Crystal; Space group; Method; Result
KNa2B3O6; #9; r2SCAN meta-GGA; signed distance to the hull of all other phases (positive above) 16 meV atom⁻¹
TaNbC2; P63/mmc; r2SCAN meta-GGA; "signed distance to the hull of all other phases (positive above) 66 meV atom⁻¹; total DOS at the Fermi energy 0.22 per eV per atom"
CsBeH3; Immm; r2SCAN+rVV10; signed distance to the hull of all other phases (positive above) -2 meV atom⁻¹
ScHfSb; #129; r2SCAN meta-GGA; "signed distance to the hull of all other phases (positive above) 18 meV atom⁻¹; total DOS at the Fermi energy 0.82 per eV per atom"